Crystal & Space group & System & Method & Modulus of rigidity (G) [GPa] & Modulus of elasticity in tension [GPa] & measured \\
\hline
F$_{3}$OPa & Cmcm & - & r2SCAN+rVV10 & 28 & 71 & - \\
Gd3Au3Bi4 & I-43d & - & DFT-r2SCAN & 36 & 94 & - \\
BReW & C2/m & - & DFT-r2SCAN & 204.8 & 519 & - \\
Au$_{2}$CsK & Fm-3m & - & r2SCAN+rVV10 & 8 & 20 & - \\
ScBi & P63/mmc & no spin & DFT-r2SCAN & 38 & 96 & - \\
AlAuZr & P-6m2 & - & DFT-r2SCAN & 75.2 & 190 & - \\
BeNi$_{3}$ & Pm-3m & - & DFT-r2SCAN & 87 & 228 & - \\
Bi$_{3}$Cs$_{3}$Mg$_{2}$Zn & Cmme & - & r2SCAN+rVV10 & 10.7 & 27.2 & - \\
Sr2CaWO6 & P21/c & - & DFT-r2SCAN & 65.1 & 167 & - \\
NaRbTe & P4/nmm & - & DFT-PBE & 8.5 & 21 & - \\
LaYNi4 & F-43m & - & DFT-r2SCAN & 39.2 & 106 & - \\
Ga$_{2}$H$_{7}$Na & P2$_{1}$/c & - & DFT-r2SCAN & 3.6 & 9 & - \\
IO$_{2}$Ta & Cmcm & - & r2SCAN+rVV10 & 41 & 102 & - \\
B2O3 & P21/m & - & r2SCAN+rVV10 & 30 & 71 & B2O3 (amorphous): Young's modulus 17.4 GPa (293 K); B2O3 (amorphous, glass): shear modulus 6.55 GPa (298 K) \\
LiPbY & P6$_{3}$mc & - & DFT-r2SCAN & 45 & 105 & - \\
Au$_{3}$IrZn$_{4}$ & R3 & - & DFT-r2SCAN & 23 & 67 & - \\
Ni$_{2}$PtZn$_{5}$ & I4/mmm & - & DFT-r2SCAN & 57 & 153 & - \\
AgBaClO$_{2}$ & Cmcm & - & r2SCAN+rVV10 & 18.5 & 48.4 & - \\
Cl$_{5}$Cs$_{3}$ITl & F-43m & - & DFT-r2SCAN & 6 & 14 & - \\
Cu$_{2}$ZnGeSe$_{4}$ (copper zinc germanium selenide) & I-4 & - & r2SCAN+rVV10 & 30 & 80 & - \\
Mn$_{5}$TaV$_{4}$ & I4/mmm & - & DFT-r2SCAN & 76 & 178 & - \\
PbIr2Se4 & C2/m & - & r2SCAN+rVV10 & 33.4 & 86.7 & - \\
Hg$_{3}$Te$_{4}$Tl$_{2}$ & C2/c & - & r2SCAN+rVV10 & 13 & 32 & - \\
NaEuTi2O6 & Pmc21 & - & DFT-r2SCAN & 85 & 216 & - \\
CaCo$_{2}$O$_{4}$ & P2/m & no spin & r2SCAN+U & 98.3 & 246 & - \\
AuScSi & P-6m2 & - & DFT-r2SCAN & 74 & 185 & - \\
Bi2C40(CO3)3 & R3 & - & r2SCAN+rVV10 & 83 & 203 & - \\
Rh$_{3}$Y & R-3m & - & DFT-PBE & 54 & 147 & - \\
BaCaSi2O6 & #123 & - & DFT-r2SCAN & 142 & 351 & - \\
MgNiCuIn & F-43m & - & DFT-r2SCAN & 46 & 120 & - \\
Sn16ICl8F55 & P4mm & - & r2SCAN+rVV10 & 20 & 48 & - \\
Y2ReOs3 & P63/mmc & no spin & DFT-PBE & 46 & 130 & - \\